[r²SCAN] HfNbN in P4/nmm: mean atoms-in-molecules (AIM) charge on Hf = 1.90 e, mean atoms-in-molecules (AIM) charge on Nb = 0.04 e, mean atoms-in-molecules (AIM) charge on N = -1.94 e
[r²SCAN] Y₂NiP in #38: mean atoms-in-molecules (AIM) charge on Y = 1.60 e, mean atoms-in-molecules (AIM) charge on Ni = -1.40 e, mean atoms-in-molecules (AIM) charge on P = -1.80 e
[r²SCAN+U] Mg₆CrVO₈ in #123: mean atoms-in-molecules (AIM) charge on Mg = 1.75 e, mean atoms-in-molecules (AIM) charge on Cr = 1.40 e, mean atoms-in-molecules (AIM) charge on V = 1.47 e, mean atoms-in-molecules (AIM) charge on O = -1.67 e
[r²SCAN] Pu2P3N7 in P21212: mean atoms-in-molecules (AIM) charge on Pu = 2.02 e, mean atoms-in-molecules (AIM) charge on P = 3.56 e, mean atoms-in-molecules (AIM) charge on N = -2.10 e
[r²SCAN] MnPd₂Cu in #225: mean atoms-in-molecules (AIM) charge on Mn = 0.92 e, mean atoms-in-molecules (AIM) charge on Pd = -0.53 e, mean atoms-in-molecules (AIM) charge on Cu = 0.15 e
[r²SCAN+rVV10] C₂₀H₁₄Cl₂N₂ in #2: mean atoms-in-molecules (AIM) charge on C = 0.10 e, mean atoms-in-molecules (AIM) charge on H = 0.07 e, mean atoms-in-molecules (AIM) charge on N = -1.28 e, mean atoms-in-molecules (AIM) charge on Cl = -0.25 e
[r²SCAN] V₃Rh₅ in #38: mean atoms-in-molecules (AIM) charge on V = 1.11 e, mean atoms-in-molecules (AIM) charge on Rh = -0.67 e
[r²SCAN+U] Ba₂SmMoO₆ in #2: mean atoms-in-molecules (AIM) charge on Ba = 1.58 e, mean atoms-in-molecules (AIM) charge on Sm = 2.15 e, mean atoms-in-molecules (AIM) charge on Mo = 2.67 e, mean atoms-in-molecules (AIM) charge on O = -1.33 e
[r²SCAN] KTlGeO₄ in #11: mean atoms-in-molecules (AIM) charge on K = 0.88 e, mean atoms-in-molecules (AIM) charge on Tl = 1.61 e, mean atoms-in-molecules (AIM) charge on Ge = 2.36 e, mean atoms-in-molecules (AIM) charge on O = -1.21 e
[r²SCAN+U] EuCrGeO5 in Pbam: mean atoms-in-molecules (AIM) charge on Eu = 2.07 e, mean atoms-in-molecules (AIM) charge on Cr = 1.91 e, mean atoms-in-molecules (AIM) charge on Ge = 2.49 e, mean atoms-in-molecules (AIM) charge on O = -1.30 e
[r²SCAN] CsK4Cu3F12 in Im-3: mean atoms-in-molecules (AIM) charge on Cs = 0.93 e, mean atoms-in-molecules (AIM) charge on K = 0.89 e, mean atoms-in-molecules (AIM) charge on Cu = 1.41 e, mean atoms-in-molecules (AIM) charge on F = -0.73 e
[r²SCAN] MgNi2RhN in P4/mmm: mean atoms-in-molecules (AIM) charge on Mg = 1.60 e, mean atoms-in-molecules (AIM) charge on Ni = 0.07 e, mean atoms-in-molecules (AIM) charge on Rh = -0.55 e, mean atoms-in-molecules (AIM) charge on N = -1.19 e
[r²SCAN] Pd₂PtGa in #127: mean atoms-in-molecules (AIM) charge on Pd = -0.14 e, mean atoms-in-molecules (AIM) charge on Pt = -0.54 e, mean atoms-in-molecules (AIM) charge on Ga = 0.83 e
[r²SCAN] PbPd2Pa2S6 in P-1: mean atoms-in-molecules (AIM) charge on Pb = 1.03 e, mean atoms-in-molecules (AIM) charge on Pd = 0.09 e, mean atoms-in-molecules (AIM) charge on Pa = 2.24 e, mean atoms-in-molecules (AIM) charge on S = -0.95 e
[r²SCAN] LaMgAgAu in F-43m: mean atoms-in-molecules (AIM) charge on La = 1.48 e, mean atoms-in-molecules (AIM) charge on Mg = 1.41 e, mean atoms-in-molecules (AIM) charge on Ag = -1.15 e, mean atoms-in-molecules (AIM) charge on Au = -1.74 e
[r²SCAN] La₆Au₂O in #14: mean atoms-in-molecules (AIM) charge on La = 0.95 e, mean atoms-in-molecules (AIM) charge on Au = -2.06 e, mean atoms-in-molecules (AIM) charge on O = -1.45 e
[r²SCAN] ordered TiTa₀.₈Nb₀.₂ in #12: mean atoms-in-molecules (AIM) charge on Ti = 0.71 e, mean atoms-in-molecules (AIM) charge on Ta = -0.79 e, mean atoms-in-molecules (AIM) charge on Nb = -0.39 e
[r²SCAN+U] Ra₃Mn₂O₈ in #166: mean atoms-in-molecules (AIM) charge on Ra = 1.68 e, mean atoms-in-molecules (AIM) charge on Mn = 1.95 e, mean atoms-in-molecules (AIM) charge on O = -1.11 e
[r²SCAN] NiRh₃As₂ in #72: mean atoms-in-molecules (AIM) charge on Ni = 0.15 e, mean atoms-in-molecules (AIM) charge on Rh = -0.09 e, mean atoms-in-molecules (AIM) charge on As = 0.06 e
[r²SCAN+U] TiV2O6 in Cm: mean atoms-in-molecules (AIM) charge on Ti = 2.38 e, mean atoms-in-molecules (AIM) charge on V = 2.20 e, mean atoms-in-molecules (AIM) charge on O = -1.13 e
[r²SCAN+rVV10] C4H14F6N2O6P2U2 in P21/c: mean atoms-in-molecules (AIM) charge on N = -1.13 e, mean atoms-in-molecules (AIM) charge on H = 0.13 e, mean atoms-in-molecules (AIM) charge on U = 2.85 e, mean atoms-in-molecules (AIM) charge on C = 0.27 e, mean atoms-in-molecules (AIM) charge on P = 3.67 e, mean atoms-in-molecules (AIM) charge on O = -1.51 e
[r²SCAN] Sr₂GaSn in #11: mean atoms-in-molecules (AIM) charge on Sr = 1.33 e, mean atoms-in-molecules (AIM) charge on Ga = -1.18 e, mean atoms-in-molecules (AIM) charge on Sn = -1.49 e
[r²SCAN] ScNb6Sn6 in P6/mmm: mean atoms-in-molecules (AIM) charge on Sc = 1.50 e, mean atoms-in-molecules (AIM) charge on Nb = 0.51 e, mean atoms-in-molecules (AIM) charge on Sn = -0.76 e
[r²SCAN] Sr8Fe3N8 in C2/m: mean atoms-in-molecules (AIM) charge on Sr = 1.43 e, mean atoms-in-molecules (AIM) charge on Fe = 0.55 e, mean atoms-in-molecules (AIM) charge on N = -1.63 e
[r²SCAN+U] CuCrV₄O₁₂ in #5: mean atoms-in-molecules (AIM) charge on Cu = 1.08 e, mean atoms-in-molecules (AIM) charge on Cr = 1.97 e, mean atoms-in-molecules (AIM) charge on V = 2.30 e, mean atoms-in-molecules (AIM) charge on O = -1.02 e
[r²SCAN+rVV10] TlV3O6(SeO3)2 in P63: mean atoms-in-molecules (AIM) charge on Tl = 0.89 e, mean atoms-in-molecules (AIM) charge on V = 2.32 e, mean atoms-in-molecules (AIM) charge on Se = 2.16 e, mean atoms-in-molecules (AIM) charge on O = -1.02 e
[r²SCAN] La₂MgNi₂Al₃ in #8: mean atoms-in-molecules (AIM) charge on La = 1.24 e, mean atoms-in-molecules (AIM) charge on Mg = 1.27 e, mean atoms-in-molecules (AIM) charge on Ni = -2.60 e, mean atoms-in-molecules (AIM) charge on Al = 0.48 e
[r²SCAN] LaScIr₄ in #216: mean atoms-in-molecules (AIM) charge on La = 1.45 e, mean atoms-in-molecules (AIM) charge on Sc = 1.67 e, mean atoms-in-molecules (AIM) charge on Ir = -0.78 e
[r²SCAN+rVV10] Sr2SnS4 in P21/c: mean atoms-in-molecules (AIM) charge on Sr = 1.57 e, mean atoms-in-molecules (AIM) charge on Sn = 1.53 e, mean atoms-in-molecules (AIM) charge on S = -1.17 e
[r²SCAN] Y₈ZnSe₄S₃ in #166: mean atoms-in-molecules (AIM) charge on Y = 1.70 e, mean atoms-in-molecules (AIM) charge on Zn = -2.17 e, mean atoms-in-molecules (AIM) charge on Se = -1.56 e, mean atoms-in-molecules (AIM) charge on S = -1.73 e
[r²SCAN] Bi4V2O11 in P1: mean atoms-in-molecules (AIM) charge on Bi = 1.99 e, mean atoms-in-molecules (AIM) charge on V = 2.22 e, mean atoms-in-molecules (AIM) charge on O = -1.13 e
[r²SCAN] Sc₂AgAu in #123: mean atoms-in-molecules (AIM) charge on Sc = 1.61 e, mean atoms-in-molecules (AIM) charge on Ag = -1.44 e, mean atoms-in-molecules (AIM) charge on Au = -1.78 e